r2SCAN+rVV10 predicts that the band of the Si-O stretch of OH bonded to Si (mixed with the motion of the slab's own bonds; the lower in wavenumber of 2 such; one mode per cell) at the reacting site before the step O-HfCl3* + N2H4 → O-HfCl2(NHNH2)* + HCl (earlier: HfCl4 binds at O-H and loses Cl as HCl) on hydroxylated α-cristobalite SiO$_2$(101) (single silanols, 4.9 OH/nm²) (lateral cell size 1.6 nm²) has a mean length of the bonds involved in the stretch of 1.634 Å, a Cartesian harmonic force constant k coupling the two atoms along their bond of 25.3 eV/Å² and a contribution of the assigned motion to the band of 72 %.
rev-vdW-DF2 gives the band of the O-H stretch of weakly hydrogen-bonded OH bonded to Hf and three Mg (the lower in wavenumber of 2 such; one mode per cell) at the reacting site after the step O-H* + Hf(NMe2)4 → O-Hf(NMe2)3* + HNMe2 on hydroxylated MgO(111), with 13.1 bridging OH per nm² (0.9 nm² cell) (remark: the product may have lower forms) a mean length of the bonds involved in the stretch of 0.976 Å.
PBEsol predicts that the band of the antisymmetric C-H stretch of CH3 bonded to N (the lower in wavenumber of 2 such; 9 modes per cell) at the reacting site after the step O-H* + Hf(NMe2)4 → O-Hf(NMe2)3* + HNMe2 on β-Si3N4(0001) with 6.0 OH and 6.0 NH per nm² (1.5 nm² cell) (remark: the product may have lower forms) has a mean length of the bonds involved in the stretch of 1.111 Å.
rev-vdW-DF2 gives the band of the Mo-Cl stretch of Cl bonded to Mo (one mode per cell) at the reacting site after the step MoO2Cl2 → MoO2Cl* + Cl* on bare Rh(111) (1.0 nm² cell) (remark: the product may have lower forms) a mean length of the bonds involved in the stretch of 2.267 Å.
r2SCAN+rVV10 gives the band of the symmetric C-H stretch of CH3 bonded to Si (3 modes per cell) at the reacting site before the step Cl* + SiMe3* → SiMe3Cl (earlier: SiMe3Cl dissociates at its bond to Cl) on bare iridium (111) substrate (lateral cell size 1.0 nm²) a mean length of the bonds involved in the stretch of 1.097 Å and a Cartesian harmonic force constant k coupling the two atoms along their bond of 29.3 eV/Å².
PBEsol gives the band of the O-H stretch of hydrogen-bonded OH bonded to Ga and In (one mode per cell) at the reacting site after the step O-H* + O-AlCl2* → (O)2AlCl* + HCl (earlier: AlCl3 monomer binds at O-H and loses Cl as HCl) on a-InGaZnO$_4$ terminated by OH at an areal density of 6.9 nm⁻² (lateral cell size 1.2 nm²) (remark: one small patch, and a learned potential made the glass; other bonds also changed, which the equation doesn't show; the product may have lower forms) a mean length of the bonds involved in the stretch of 1.028 Å.
PBEsol gives the band of the O-H stretch of weakly hydrogen-bonded OH bonded to Al (4 modes per cell) at the reacting site before the step O-H* + MoO2Cl2 → O-MoO2Cl* + HCl on OH/H-terminated AlN(10$\bar{1}$0) (one OH on each surface Al, one H on each surface N) (lateral cell size 0.9 nm²) a mean length of the bonds involved in the stretch of 0.977 Å.
r2SCAN+rVV10 predicts that the band of the antisymmetric Ga-C stretch of CH2 bonded to C and Ga (one mode per cell) at the reacting site after the step O-H* + GaEt3 → O-GaEt2* + C2H6 on hydroxylated monoclinic HfO$_2$($\bar{1}$11) with terminal and bridging OH densities of 2.3 and 2.3 nm⁻² respectively (lateral cell size 1.3 nm²) (remark: the product may have lower forms) has a mean length of the bonds involved in the stretch of 1.976 Å and a Cartesian harmonic force constant k coupling the two atoms along their bond of 11.2 eV/Å².
rev-vdW-DF2 predicts that the band of the antisymmetric Mo-F stretch of F bonded to Mo (one mode per cell) at the reacting site after the step MoF6 → MoF5* + F* on clean α-Al$_2$O$_3$(0001) surface (lateral cell size 1.4 nm²) (remark: the product may have lower forms) has a mean length of the bonds involved in the stretch of 1.867 Å.
rev-vdW-DF2 gives the band of the C-C stretch of CH3 bonded to C (mixed with the C-C stretch of CH2 bonded to C and Si; one mode per cell) at the reacting site after the step Si-H* + Si(nPr)Cl3 → Si-Si(nPr)Cl2* + HCl on Si(100)-(2×1):H with one H bonded to each Si of every dimer (lateral cell size 1.2 nm²) (remark: the product may have lower forms) a mean length of the bonds involved in the stretch of 1.529 Å.
r2SCAN+rVV10 gives the band of the W-C stretch of C bonded to three Mo, O and W (one mode per cell) at the reacting site after the step W(CO)6 → W(CO)5* + CO* on bare molybdenum (110) substrate (lateral cell size 1.1 nm²) (remark: the product may have lower forms) a mean length of the bonds involved in the stretch of 2.121 Å, a Cartesian harmonic force constant k coupling the two atoms along their bond of 4.6 eV/Å² and a contribution of the assigned motion to the band of 14 %.
r2SCAN+rVV10 gives the band of the antisymmetric W-C stretch of C bonded to O, Ru and three W (one mode per cell) at the reacting site after the step Ru(dmbd)(CO)3 → Ru(dmbd)(CO)2* + CO* (dmbd = 2,3-dimethylbutadiene) on bare tungsten (110) substrate (lateral cell size 1.1 nm²) (remark: the product may have lower forms) a mean length of the bonds involved in the stretch of 2.138 Å, a Cartesian harmonic force constant k coupling the two atoms along their bond of 6.5 eV/Å² and a contribution of the assigned motion to the band of 23 %.
rev-vdW-DF2 predicts that the band of the O-H stretch of OH bonded to Hf and La (one mode per cell) at the reacting site after the step O-HfCl3* + H2O → O-HfCl2(OH)* + HCl (earlier: HfCl4 binds at O-H and loses Cl as HCl) on hydroxylated hexagonal La2O3(0001), with 10.0 OH per nm² (1.2 nm² cell) (remark: one of several forms of this termination; the product may have lower forms) has a mean length of the bonds involved in the stretch of 0.972 Å.
PBEsol predicts that the band of the antisymmetric Si-C stretch of CH3 bonded to Ru and Si (one mode per cell) at the reacting site before the step SiMe3* → SiMe2* + Me* (earlier: SiMe3(NMe2) dissociates at its bond to NMe2) on bare ruthenium (0001) substrate (lateral cell size 1.0 nm²) has a mean length of the bonds involved in the stretch of 1.933 Å.
PBEsol predicts that the band of the Hf-Cl stretch of Cl bonded to Hf (one mode per cell) at the reacting site before the step O-HfCl3* + H2O → O-HfCl2(OH)* + HCl (earlier: HfCl4 binds at O-H and loses Cl as HCl) on hydroxylated monoclinic ZrO2(-111), with 4.5 bridging OH per nm² (1.3 nm² cell) has a mean length of the bonds involved in the stretch of 2.380 Å.
r2SCAN+rVV10 predicts that the band of the antisymmetric Si-C stretch of CH3 bonded to Si (mixed with the rock of CH3 bonded to Si; 2 modes per cell) at the reacting site after the step O-H* + SiMe3(NMe2) → O-SiMe3* + HNMe2 on OH/H-terminated GaAs(110) (one OH on each surface Ga, one H on each surface As) (lateral cell size 1.4 nm²) (remark: the product may have lower forms) has a mean length of the bonds involved in the stretch of 1.868 Å, a Cartesian harmonic force constant k coupling the two atoms along their bond of 14.7 eV/Å² and a contribution of the assigned motion to the band of 54 %.
PBEsol gives the band of the S-H stretch of weakly hydrogen-bonded SH bonded to Si and Zn (one mode per cell) at the reacting site after the step S-H* + SiMe3(NMe2) → S-SiMe3* + HNMe2 on zinc-blende ZnS(110), with one H2S for each top Zn, a third of them split into SH and H (1.2 nm² cell) (remark: the product may have lower forms) a mean length of the bonds involved in the stretch of 1.375 Å.
rev-vdW-DF2 predicts that the band of the antisymmetric N-H stretch of weakly hydrogen-bonded NH2 bonded to Ga and Hf (one mode per cell) at the reacting site after the step N-H* + HfCl4 → N-HfCl3* + HCl on NH$_2$/H-terminated GaN(10$\bar{1}$0) (one NH$_2$ on each surface Ga, one H on each surface N) (lateral cell size 1.0 nm²) (remark: the product may have lower forms) has a mean length of the bonds involved in the stretch of 1.030 Å.